Simulation summary

At the PET-OMat-S (machine-learned potential) level, hexagonal CoSe (space group P6$_3$/mmc, hexagonal) (in the unit cell of TiSe) shows a lowest optical phonon at the zone centre (negative if imaginary) of -121.9 cm⁻¹.
At the r2SCAN level, cubic ZnAu (space group Fd$\bar{3}$m, cubic) shows a lowest optical phonon at the zone centre (negative if imaginary) of 93.14 cm⁻¹.
According to MACE-MPA-0 (machine-learned potential), rhombohedral InScO$_3$ (space group R3c, rhombohedral) (+1% equibiaxial strain in (10$\bar{1}$0), other strain components zero) has a lowest optical phonon at the zone centre (negative if imaginary) of 129.4 cm⁻¹.
According to PBEsol, Sr2TiPbO6 (space group Fm-3m) has a lowest optical phonon at the zone centre (negative if imaginary) of -172.2 cm⁻¹.